polar orthorhombic (Pca21) Hf0.5Zr0.5O2 with Y on 6.25% of the cation sites and Ta on 6.25% of the cation sites, (001) film at 0% biaxial strain, one quasi-random Hf14Zr14Y2Ta2O64 cell, uniform polarization reversal through the tetragonal structure by DFT-LDA (remark: not checked against measurements) -> polarisation switching barrier 50.6 meV per formula unit, E_reversed − E_initial (dopants fixed in place) -4.2 meV per formula unit, spontaneous polarisation along c, taken as half the switched charge 55.7 μC cm⁻²
polar orthorhombic (Pca21) HfO2 with Er on 6.25% of the cation sites and compensating vacancies on 1.56% of the O sites, (001) film at 0% biaxial strain, one quasi-random Hf30Er2O63 cell, uniform polarization reversal through the tetragonal structure by HSE06 on r2SCAN+rVV10 geometries (remark: not checked against measurements; the tetragonal structure is no minimum here, so the path may pass by others) -> polarisation switching barrier 66.7 meV per formula unit
polar o-ZrO2 co-doped with cation-site V (12.5%) and anion-site N (6.25%), zero stress, one Zr28V4O60N4 SQS supercell, best unconstrained minimum-energy path found for switching 32 f.u. by GGA-PBEsol (remark: not checked against measurements; the polar phase is strongly distorted; a more distorted form of the stress-free polar phase is lower; its saddle is one of uniform reversal) -> polarisation switching barrier 18.7 meV per formula unit
arsenic-substituted Al0.75Sc0.25N in the wurtzite structure at an anion-site concentration of 2.08%, zero stress, one Al36Sc12N47As SQS supercell, best unconstrained minimum-energy path found for switching 48 f.u. by DFT-LDA (remark: not checked against measurements) -> polarisation switching barrier 67.5 meV per formula unit